TiHfN2 (P4/mmm, no. 123), at T = 600 K by r2SCAN → phonon frequency below which 50% of the heat is carried 114 cm-1, phonon frequency below which 90% of the heat is carried 181 cm-1
Be2CdSe3 (Fdd2, no. 43) by r2SCAN → static dielectric constant ε0 9.0
CuFeSb (P4/nmm, no. 129) by r2SCAN → centroid of the Fe-projected phonon DOS 180 cm-1, centroid of the Cu-projected phonon DOS 136 cm-1, centroid of the Sb-projected phonon DOS 123 cm-1
Ta2Ni2Mg2O9 (P-3c1, no. 165) by r²SCAN+U → shortest Ta–O bond length 1.90 angstrom, shortest Mg–O bond length 2.02 angstrom, shortest Ni–O bond length 2.08 angstrom